Computed values

Calculations on the complex formed by lithium in an interstitial position and tin incorporated on the hafnium sublattice in monoclinic hafnium dioxide (charge -1, atom: Li with 4 O at 1.83 to 1.98 Å, 4 Hf at 2.49 to 2.84 Å and 1 Sn at 2.65 Å, part of the defect) with PBEsol ΔSCF on r2SCAN geometries (remark: such values missed their lab check, which had only other elements) yield a Li 1s core-level binding energy shift relative to substitutional Li on the Hf site in charge state -3 of 0.36 eV.